Task: estimate the r2SCAN result for ScAlSi2O7 (space group C2).
Answer: formation energy per atom -3.27 eV atom⁻¹

Task: estimate the r2SCAN+rVV10 result for TlAuS3 (space group C2/c).
Answer: formation energy per atom -0.14 eV atom⁻¹